Computed values

Task: estimate the HSE06 on r2SCAN geometries result for a Ga atom (bonded to 4 O at 1.80 to 1.90 Å) in amorphous InGaZnO4 of low density (4.75 g/cm³) (defect-free, quenched sample 6) (remark: such values missed their lab check; a learned potential made the glass).
Answer: gallium-71 quadrupolar coupling C_Q -18.9 MHz

Q: What does r²SCAN give for a Ga atom (bonded to 4 O; 3.07 Å from the defect) at interstitial H (charge -1; as H on metal; nearest metals In at 1.9 Å, In at 2.0 Å, Ga at 2.6 Å, Ga at 3.1 Å and In at 3.1 Å) in amorphous In-Ga-Zn oxide (In:Ga:Zn = 2:2:1) (remark: such values missed their lab check; a learned potential made the glass; usually not the lowest form at this charge)?
A: The gallium-71 quadrupolar coupling C_Q is 10.3 MHz and the asymmetry ηQ of the quadrupole coupling tensor is 0.20.

Q: What does HSE06 on r2SCAN geometries give for a Ga atom (bonded to 4 O; 2.70 Å from the defect) at interstitial H (charge -1; as H on metal; nearest metals In at 1.8 Å, Ga at 2.7 Å, Ga at 2.7 Å, Zn at 2.8 Å and Zn at 2.9 Å) in amorphous InGaZnO_x (In/Ga/Zn molar ratio 1/3/2) (remark: such values missed their lab check; a learned potential made the glass; usually not the lowest form at this charge)?
A: The gallium-71 quadrupolar coupling C_Q is -13.1 MHz.

Q: What does LAK on r2SCAN geometries give for a Ga atom (bonded to 4 O at 1.84 to 1.89 Å) in amorphous ternary oxide containing indium and gallium in a mole ratio of 1 to 1 (quenched, defect-free, sample ID 3) (remark: such values missed their lab check; a learned potential made the glass)?
A: The gallium-71 quadrupolar coupling C_Q is 13.4 MHz.